Simulation summary

| formula | symmetry | system | theory | margin from the conduction edge up to the lowest empty d level by G0W0 from r2SCAN [eV] |
|---|---|---|---|---|
| aluminum vanadium oxide (AlVO3) | R-3, No. 148 | start: r²SCAN | spin-polarised G₀W₀@r²SCAN | 0.00 |